We ran r2SCAN+rVV10 on rhombohedral nickel zirconium tin oxide Ni$_{2}$ZrSnO$_{6}$ (No. 146) (remark: not the ground state) and found that its largest spin moment on one atom is 1.674 μB.
When a (110)-oriented orthorhombic Mg$_{2}$S$_{2}$SeZn surface (No. 36) (18.0 Å thick) is calculated with r2SCAN, the electron affinity is 3.2 eV.
We ran PBEsol on the (11-20) surface of BaMoF6 (R-3m) (3.7 Å film) and found that its surface energy is 0.2 J/m².
We ran WC on InGa3P3Sb (Pm) and found that its calculated gap between filled and empty levels is 0.065 eV.